Simulation summary

4H-silicon carbide (P6$_3$mc, no. 186), pair made of a substitutional P impurity at the Si site and a substitutional F impurity at the C site, most stable configuration of each charge state by HSE06 (remark: not checked against measurements) → change in defect formation energy at -1.5% volumetric strain under hydrostatic deformation, charge state +1, Fermi level at the VBM 121 meV, change in defect formation energy at +1.5% volumetric strain under hydrostatic deformation, charge state +1, Fermi level at the VBM -122 meV, strain-induced shift in formation energy under +2% in-plane biaxial strain on (001), q = +1, E$_F$ = E$_{VBM}$ -349 meV, change in defect formation energy at -1% strain under uniaxial stress along [100] for charge state +1, most favorable orientation, Fermi level at the VBM 103 meV, change in defect formation energy at +1% strain under uniaxial stress along [100] for charge state +1, most favorable orientation, Fermi level at the VBM -72 meV
formation of F⁺ and TiHF$_2$ by cleavage of the rearranged molecular ion TiHF$_3$⁺ in the gas phase by ωB97M-V//ωB97X-D3(BJ) (remark: not checked against measurements) → ΔE$_{diss}$(0 K) 13.88 eV
monoclinic HfO$_2$($\bar{1}$11) hydroxylated to 2.3 bridged and 2.3 terminal OH groups/nm², O atom (bonded to H and O, and to Hf of the surface; donating an H bond to O) of intact adsorbed H2O2, coverage 0.76 × 10¹⁴ cm⁻² by r2SCAN ΔSCF on r2SCAN+rVV10 geometries (remark: not checked against measurements) → initial-state part of the O 1s shift (relative to O bonded to H and O in gaseous H2O2) 0.26 eV
Si(110) with a full monolayer of H, one bound to each top Si atom, C atom (in C2H5; bonded to 2 H and C, and to Si of the surface) of reacted C2H4 (turned into C2H5 (with H from the slab, on Si)), coverage 0.80 × 10¹⁴ cm⁻² by r2SCAN ΔSCF on r2SCAN+rVV10 geometries (remark: not checked against measurements; other products may be lower) → C 1s binding energy shift relative to C bonded to 2 H and C in gas-phase C$_2$H$_4$ -2.26 eV, initial-state C 1s binding energy shift with respect to C bound to 2 H and another C in gaseous C$_2$H$_4$ 0.16 eV, relaxation contribution to the C 1s chemical shift, referenced to carbon bonded to 2 H and one C in the free C$_2$H$_4$ molecule -2.42 eV